With DFT (PBEsol), we obtain for a (112̄0) slab of Ni3 Sr2 in P3̄m1 (film thickness 8.1 Å) a work function Φ of 2.93 eV.

With SCAN+rVV10, we obtain for the (110) surface of TaNi4Al5 in P4/mmm (8.0 Å film) a work function Φ of 4.75 eV.

Calculations on a (110) slab of Cr1 N5 Nb2 Ta2 in I4mm (film thickness 8.6 Å) with HSE06 hybrid DFT (remark: not the ground state; doubtful: this k-mesh is coarse for a metal) yield a work function Φ of 2.91 eV.

With HSE06 hybrid DFT, we obtain for a (112̄0) slab of Ni1 Pd2 Sc4 Zn1 in R3̄m (film thickness 11.5 Å) a work function Φ of 3.52 eV.

With DFT (PBEsol), we obtain for a (001) slab of Fe1 P1 Te1 in P2₁/c (film thickness 5.5 Å) a work function Φ of 4.45 eV.

With HSE06 hybrid DFT, we obtain for a (100) slab of Hf1 Ni1 Rh1 Zn1 in I4̄m2 (film thickness 10.1 Å) a work function Φ of 4.22 eV.

Calculations on the (11-20) surface of MgHf2C in R-3m (6.5 Å film) with TM yield a work function Φ of 3.36 eV.

With HSE06 hybrid DFT, we obtain for a (11-20) film of Y2CuAs2 (about 8 Å thick (on the ordered crystal's own axes)) (remark: doubtful: this k-mesh is coarse for a metal) a work function Φ of 3.52 eV.

Calculations on a (110) slab of Ag1 Au1 Sb1 in F4̄3m (film thickness 4.5 Å) with optB88-vdW (remark: doubtful) yield a work function Φ of 4.92 eV.

With HISS, we obtain for a (101̄0) slab of Mg1 Rh3 Y2 in P3̄m1 (film thickness 8.1 Å) a work function Φ of 3.30 eV.

With vdW-DF-cx, we obtain for a (101̄0)-oriented slab of Sb2 Te1 Y3 (approx. thickness: 11 Å, orientation: {211} (parent cubic basis), substitution: Sc for outermost Y) a work function Φ of 3.50 eV.

With HISS, we obtain for the (100) surface of SrAg4Ge2 in Cmmm (8.8 Å film) a work function Φ of 3.72 eV.

With MS-PBEl, we obtain for the (10-10) surface of Mg2IrAl3 in P63/mmc (9.1 Å film) a work function Φ of 3.79 eV.

With DFT-LDA, we obtain for a (010)-oriented slab of Au1 Ca2 Pd1 (~9 Å thick, indexed on the ordered crystal's axes, outermost Au replaced by Pt) a work function Φ of 2.92 eV.

With DFT (PBEsol), we obtain for a (100) slab of Al1 Mn1 in Pmma (film thickness 21.3 Å) a work function Φ of 4.70 eV.

Calculations on a (110) slab of Au2 Sc1 Zn1 in Fm3̄m (film thickness 9.2 Å) with optPBE-vdW yield a work function Φ of 4.24 eV.

With DFT (PBEsol), we obtain for a (110) slab of Ag1 Ni1 Sc2 in P4/mmm (film thickness 4.5 Å) a work function Φ of 3.33 eV.

With r2SCAN meta-GGA, we obtain for the (100) surface of CaCu2Al2 in I4/mmm (6.2 Å film) a work function Φ of 3.72 eV.

Calculations on a (010) slab of As3 Cu1 Ge2 in Imm2 (film thickness 5.9 Å) with HSE06 hybrid DFT yield a work function Φ of 5.07 eV.

Calculations on a (101) slab of Cu4 Sn2 Sr1 in I4/mcm (film thickness 5.6 Å) with HSE06 hybrid DFT yield a work function Φ of 3.77 eV.

With HSE06 hybrid DFT, we obtain for a (101̄0)-oriented slab of Pd1 Se2 Zr6 (~13 Å thick, indexed on the ordered crystal's axes, outermost Zr replaced by Sn) (remark: doubtful) a work function Φ of 4.37 eV.

With mTASK, we obtain for the (10-10) surface of Mg2RhAl3 in P63/mmc (13.6 Å film) a work function Φ of 3.50 eV.

With DFT-LDA, we obtain for a (101) slab of Au2 In1 in I4/mcm (film thickness 9.1 Å) a work function Φ of 4.71 eV.

With r2SCAN meta-GGA, we obtain for a (100) slab of Ag4 Ga5 Zn2 in C2/m (film thickness 9.5 Å) a work function Φ of 4.33 eV.